Calculated properties

With r²SCAN, we obtain for ZnNiPt2O6 (R3, rhombohedral) an incompressibility of 196 GPa. Calculations on CuHg2InS4 (I-42m) with r²SCAN yield an incompressibility of 65 GPa. Calculations on AgZn3GaS5 (C2221, orthorhombic) with r²SCAN yield an incompressibility of 75 GPa. With r²SCAN+rVV10, we obtain for SnBi2Se (R-3m, rhombohedral) an incompressibility of 61 GPa. Calculations on UHfZr2N4 (R3m, rhombohedral) with r²SCAN yield an incompressibility of 247 GPa. With r²SCAN, we obtain for PrOS (Cmce, orthorhombic) an incompressibility of 98 GPa. With GGA-PBEsol, we obtain for SrGdBi (I4/mmm, tetragonal) an incompressibility of 37 GPa. Calculations on Ni2O(PO4) (Pnma, orthorhombic) with r²SCAN yield an incompressibility of 159 GPa. With r²SCAN, we obtain for LaSI (lanthanum sulfide iodide) (Pbca, orthorhombic) an incompressibility of 41 GPa. Calculations on ordered Mg0.75Zn0.25Te (Pmn21, orthorhombic) with r²SCAN+rVV10 yield an incompressibility of 41 GPa. With r²SCAN+rVV10, we obtain for AgBiBr4 (P2/c, monoclinic) an incompressibility of 33 GPa. With r²SCAN+rVV10, we obtain for KMgSb (P63/mmc, hexagonal) an incompressibility of 23 GPa. Calculations on Cu8Mg4Ge4Te15Cl (Cm, monoclinic) with GGA-PBEsol yield an incompressibility of 46 GPa. With r²SCAN, we obtain for LaCu3Al2 (Cmmm, orthorhombic) an incompressibility of 102 GPa. With r²SCAN, we obtain for NbCo2B4 (Immm, orthorhombic) an incompressibility of 304 GPa. Calculations on Li2PbO3 (lithium metaplumbate) (C2/c, monoclinic) with r²SCAN yield an incompressibility of 84 GPa. With r²SCAN+rVV10, we obtain for V3Sb4 (C2/m, monoclinic) an incompressibility of 72 GPa. With r²SCAN, we obtain for AlMo4S8 (F-43m) an incompressibility of 98 GPa. Calculations on ScGeTe3 (P21/m, monoclinic) with r²SCAN+rVV10 yield an incompressibility of 30 GPa. With r²SCAN, we obtain for SrPdAl6 (P4/mmm, tetragonal) an incompressibility of 78 GPa. Calculations on PrRh2Zn4 (I4/mmm, tetragonal) with r²SCAN yield an incompressibility of 129 GPa. With r²SCAN+rVV10, we obtain for ordered Na2Se0.5S0.5 (P4/mmm, tetragonal) an incompressibility of 29 GPa. With GGA-PBEsol, we obtain for tetragonal tungsten disilicide (I4/mmm, tetragonal) an incompressibility of 234 GPa. Experiment gives it a bulk modulus of 222 GPa. Calculations on TlSbSeS (P-1, triclinic) with r²SCAN+rVV10 yield an incompressibility of 23 GPa. With r²SCAN, we obtain for BaMnGaF7 (C2/c, monoclinic) an incompressibility of 71 GPa. Calculations on Ag16Cd7AuSi8O32 (P1) with r²SCAN yield an incompressibility of 81 GPa. With r²SCAN, we obtain for Li3PS4 (lithium thiophosphate) (Pmn21, orthorhombic) an incompressibility of 34 GPa. With r²SCAN, we obtain for Ca3Pd4P4 (Immm, orthorhombic) an incompressibility of 108 GPa. With r²SCAN+rVV10, we obtain for Mn4FeGa (Immm, orthorhombic) an incompressibility of 100 GPa. Calculations on La4Mg3O9 (Cc, monoclinic) with r²SCAN yield an incompressibility of 105 GPa. With r²SCAN, we obtain for Ba2Ni2CuN2 (Cmce, orthorhombic) an incompressibility of 78 GPa. With r²SCAN, we obtain for BaAg3In3 (Pmmn) an incompressibility of 56 GPa.